Simulation summary

We ran r²SCAN on Nb3Si2 (#127) and found that its imaginary part of the dielectric constant due to interband transitions at 0.5 eV is 62, its imaginary part of the dielectric constant due to interband transitions at 0.75 eV is 41, its imaginary part of the dielectric constant due to interband transitions at 1 eV is 40, its imaginary part of the dielectric constant due to interband transitions at 1.25 eV is 30, its imaginary part of the dielectric constant due to interband transitions at 1.5 eV is 29 and its imaginary part of the dielectric constant due to interband transitions at 2 eV is 21. We ran r²SCAN on Ta2Nb5Mo4 (C2/m) and found that its imaginary part of the dielectric constant due to interband transitions at 0.5 eV is 77, its imaginary part of the dielectric constant due to interband transitions at 0.75 eV is 42, its imaginary part of the dielectric constant due to interband transitions at 1 eV is 31, its imaginary part of the dielectric constant due to interband transitions at 1.25 eV is 27, its imaginary part of the dielectric constant due to interband transitions at 1.5 eV is 27 and its imaginary part of the dielectric constant due to interband transitions at 2 eV is 25.